DFT results

alpha-MnMoO4-type CrVO4 (C2/m), neutral O vacancy, O-rich
functional: r2SCAN+U
formation energy: 3.83 eV